bulk diffusion of Zr in fcc Cu by r²SCAN (remark: this method missed its lab check) => Qd, including any defect formation 1.56 eV
nickel grain-boundary diffusion along the CSL Σ5 (210)[001] symmetric tilt boundary in face-centred cubic rhodium by r²SCAN (remark: this method missed its lab check) => activation energy for diffusion along [001] (including any defect formation energy) 1.51 eV, activation energy for diffusion along [1-20] (including any defect formation energy) 2.15 eV, activation energy in the easiest direction minus the bulk value -1.92 eV, Qgb − Qv + E_seg (minimum over directions, E_seg < 0 for segregation) -2.11 eV
Si diffusion in Ir (bulk) by GGA-PBEsol (remark: the same calculation in r2SCAN missed its lab check) => Qd, including any defect formation 3.61 eV
Y diffusion in bulk hcp Ru by RPBE (remark: the same calculation in r2SCAN missed its lab check) => Qd, including any defect formation 4.02 eV